Q: What does HISS give for Hf-site vanadium in Hf$_{2}$BiNaO$_{6}$ in C2/m, No. 12 (site fraction 1/6) (remark: doubtful: differences from other cells or methods may come from unequal k-meshes, smearings or other settings)?
A: The max. atomic spin moment m$_{s}$ is 0.792 Bohr magnetons.

Q: What does HSE12s give for a slab model of the (0001) surface of Sn$_{2}$Sc$_{6}$O (thickness ≈ 10 Å, indices referred to the ordered cell)?
A: The electron work function is 3.94 eV.

Q: What does AM05 give for Ti$_{2}$Zr$_{4}$Ge$_{3}$ in Amm2, No. 38 (remark: doubtful: it includes the strain energy of another functional's geometry)?
A: The E$_{form}$ is -0.63 eV per atom.

Q: What does optB88-vdW give for the (11$\bar{2}$0) surface of Mo$_{2}$TaCN$_{2}$ in P$\bar{6}$m2, No. 187 (4.3 Å slab)?
A: The electron work function is 4.47 eV.

Task: estimate the LDA result for the (010) surface of PdPt$_{5}$Ge$_{2}$Si in Amm2, No. 38 (22.8 Å slab) (remark: doubtful: it includes the strain energy of another functional's geometry).
Answer: surface energy σ 1.59 J/m²

Task: estimate the HSEsol result for the (11$\bar{2}$0) surface of HgScRbBr$_{6}$ in P312, No. 149 (10.6 Å slab).
Answer: VBM depth below vacuum 7.67 eV

Task: estimate the WC result for NbPt6Ni2 in C2/m (remark: doubtful: it includes the strain energy of another functional's geometry).
Answer: E$_{form}$ -0.34 eV per atom

Task: estimate the HSE06 result for Ni$_{2}$Pt$_{2}$CoMn in P2/m, No. 10.
Answer: DOS within ~0.2 eV of E$_{F}$ 0.243 states/eV per atom, near-E$_{F}$ spin polarization -22.21 % and max. atomic spin moment m$_{s}$ 4.034 Bohr magnetons

Task: estimate the PET-OMAD-S (machine-learned potential) result for In$_{4}$Sc$_{2}$Te$_{3}$S$_{5}$ in Pm, No. 6 (remark: doubtful: it includes the strain energy of another functional's geometry).
Answer: formation energy referenced to the R$\bar{3}$m phases of ScIn$_{2}$Te$_{4}$ and ScIn$_{2}$S$_{4}$ 0.867 meV/atom

Task: estimate the r2SCAN+D3(BJ)-ATM result for the (010) surface of In$_{3}$Au$_{6}$Sb$_{2}$ in P2$_{1}$/c, No. 14 (11.3 Å slab).
Answer: surface energy σ 0.65 J/m²

Task: estimate the r²SCAN result for the (11$\bar{2}$0) surface of wurtzite AlAs (10.0 Å slab).
Answer: average distance from each atom to its closest neighbor 2.429 angstrom, film thickness t from the outermost nuclear positions 8.389 angstrom and minimum interatomic distance 2.391 angstrom

Q: What does PBEsol give for Al$_{3}$ZnBa in I$\bar{4}$m2, No. 119?
A: The elastic constant C$_{33}$ is 91.71 GPa, the elastic constant C$_{44}$ is 42.63 GPa, the VRH Poisson's ratio is 0.242, the polycrystalline P-wave velocity is 4.892 km/s, the shear sound speed (polycrystalline) is 2.853 km/s and the θ$_{D}$ from the mean sound velocity is 334.4 K.

Task: estimate the HSE06 result for the (010) surface of SbGaS$_{2}$Te in Cc, No. 9 (9.3 Å slab) (remark: doubtful: it includes the strain energy of another functional's geometry).
Answer: surface energy σ 0.03 J/m²

Q: What does r²SCAN give for the (100) surface of MoTaO$_{4}$ in Cmmm, No. 65 (10.4 Å slab)?
A: The DOS within ~0.2 eV of E$_{F}$ is 0.453 states/eV per atom.

Q: What does HSE06 give for the (001) surface of CuBaAs in P2$_{1}$3, No. 198 (13.2 Å slab)?
A: The surface energy σ is 0.60 J/m².

Q: What does r²SCAN give for SnLi$_{2}$K$_{2}$Te$_{4}$ in Fmm2, No. 42?
A: The directional harmonic mean hole mass ⟨1/m$_{h}$*⟩⁻¹ is 0.656 m_e.